Calculated properties

BaCaO2 [Pnma], (011) surface by DFT (r2SCAN) => surface energy per unit area 0.93 J m-2
PbSbO2I (001) surface [I4mm, tetragonal] by r²SCAN+rVV10 (remark: may be polar) => surface energy per unit area 0.54 J m-2
RbTlSe3 (001) surface [Cmc2_1, orthorhombic] by DFT (r2SCAN) => surface energy per unit area 0.18 J m-2
Zr4Zn2O (100) surface [Fd-3m, cubic] by DFT (r2SCAN) => surface energy per unit area 1.85 J m-2